Calculated properties

At the r²SCAN on r²SCAN+rVV10 geometries level, one He atom in amorphous SiC:H with a hydrogen content of 42 at.% (simulation cell Si40C44H60) (at one cell's bottleneck, in a ring of 13 Si and 13 C atoms, centred 1.23 Å from the nearest atom of the undisturbed glass, closest contact He to H 1.78 Å) (remark: not checked against measurements; the glass is a bond-switching model) shows a gas permeation barrier, taken as the maximum insertion energy along the easiest path through the glass with respect to the free gas of 0.64 eV and a migration barrier from the lowest-energy site to the highest saddle point on the most favorable path through the glass of 0.61 eV.

At the HSE06 ΔSCF on r²SCAN+rVV10 geometries level, a C atom (bonded to 3 H and C) of intact adsorbed EtSH on bare Si0.5Ge0.5(100), with buckled dimers (p(2×2)) (coverage 0.82 per nm²) (remark: its lab check passed, but had no case like this; one random arrangement of the alloy) shows a C 1s core-level binding energy (CLBE, from the surface's pre-adsorption vacuum level, aligned to one measured peak) of 290.41 eV.

According to LDA on r²SCAN+rVV10 geometries, an MFM capacitor at 0 V (ferroelectric: tetragonal P4mm PbZr0.5Ti0.5O3 (001), both electrodes: Cr (001)) (17 cation planes thick, ending in PbO, ordered alloy, bcc Cr strained to fit the film, abrupt single-domain model) (remark: the same calculation in r2SCAN+rVV10 missed its lab check; sensitive to spin; a band edge is near the Fermi level in r2SCAN+rVV10, so carriers may spill into the film; electrons in the film probably pin an interface's barrier; includes any change in the interface's bonding) has a Φn(P away from electrode) − Φn(P toward electrode) of -0.09 eV.

According to DFT (r2SCAN), the As–Ca complex (AsN–CaGa) in wurtzite gallium mononitride (lowest formation energy configuration for each q) (remark: not checked against measurements) has a transition level ε(+2/+1) measured from the VBM of 0.16 eV, a dε(+2/+1)/dP, referenced to the VBM of 5 meV/GPa and a ∂(E_CBM − ε(+2/+1))/∂P of 30 meV/GPa.

At the harmonic transition-state theory on r²SCAN+rVV10//rev-vdW-DF2 level, the reaction Hf(MeCp)2(NH)* + H* → Hf(MeCp)(NH)* + MeCpH* on Hf/N-terminated HfN(100) (MeCpH: 1-methylcyclopentadiene) (remark: the same calculation in rev-vdW-DF2 missed its lab check on barriers; the barrier may be far too high, as the path may not begin at the reactant's lowest pose; only an estimate, as no saddle converged) shows a log10 of the reverse rate constant in s⁻¹ at 300 °C, per site at unit coverages of 3.7.

At the DFT (r2SCAN) level, an O atom (bonded to 3 In and 1 Ga; 2.43 Å from the defect) at an O vacancy (charge 0; the missing O was bonded to 2 In and 2 Ga; nearest metals Ga at 1.5 Å, Ga at 1.7 Å, In at 2.5 Å, In at 2.7 Å and In at 3.6 Å) in amorphous oxide of In and Ga in the atomic ratio 3:1 (remark: such values missed their lab check; a learned potential made the glass) shows a ¹⁷O quadrupolar coupling constant C_Q of -2.98 MHz and an asymmetry parameter η of the electric field gradient tensor of 0.50.

At the ωB97X-D3(BJ) level, the gas-phase oxidative addition TaHCp2 + CH4 → TaH2(CH3)Cp2 shows a Hirshfeld charge of Ta in the first reactant of 0.24 e, a r(C-H) for the reacting bond of reactant 2 of 1.10 Å, a Mayer bond order of the reacting C-H bond in the second reactant of 1.00 and a Hirshfeld atomic charge q(C) in the second reactant of -0.17 e.

At the PBEsol on r²SCAN geometries level, Nb on Si's site in RhSi (Pnma) (remark: not checked against measurements) shows a Nb impurity formation energy, referenced to bulk Nb and bulk Si of 2.67 eV.

According to r²SCAN ΔSCF, the Mg–Si complex (MgC–SiC) in diamond (carbon) (charge 0, atom: C with 3 C at 1.52 to 1.54 Å and 1 Si at 1.82 Å, 1.8 Å from the defect) (remark: such values missed their lab check; one k-point can split like atoms by about 0.3 eV) has a binding-energy shift of the C 1s photoemission peak from its position in the defect-free material of -1.57 eV, a C 1s BE shift due to initial-state effects, relative to the perfect lattice of -1.55 eV and a ΔEB(C 1s) due to final-state effects (vs. the pristine host) of -0.02 eV.

At the r²SCAN+rVV10//rev-vdW-DF2 level, dissociation of adsorbed HCl into Cl* and H* on Ru(0001) at a Cl precoverage of 6.9 nm⁻² (1.02 nm² surface supercell) (remark: the same calculation in rev-vdW-DF2 missed its lab check on clean surfaces' barriers; an adsorbed state may be short-lived; the saddle is mainly another motion than the bond's breaking) shows an activation energy (Ea) relative to the adsorbed reactant state of 0.17 eV.

At the DFT (r2SCAN) level, GaN, layered hexagonal, buckling suppressed by constraint, In dopant on 8.33% of cation sites (epitaxial constraint: wurtzite-phase (0001), biaxial strain +2%, single quasirandom configuration, Ga44In4N48) (remark: not checked against measurements) shows a ΔE relative to the wurtzite film of 469.8 meV per formula unit.

According to r²SCAN on r²SCAN+rVV10 geometries, a surface O atom (bonded to H and Hf, and to Ta of the adsorbate; donating an H bond to O; 0.3 Å above the adsorbate-free surface's top heavy atom) beside intact adsorbed TaF5 on hydroxylated monoclinic HfO2(-111), with 2.3 terminal OH and 2.3 bridging OH per nm² (coverage 0.76 per nm²) (remark: partly dissociated, with a bond stretched by over 18%; a bond of the surface opens) has a ground-state partial charge on O from Bader analysis of -1.28 e and a net Bader charge of the core-ionized oxygen atom, core-hole charge included of -0.81 e.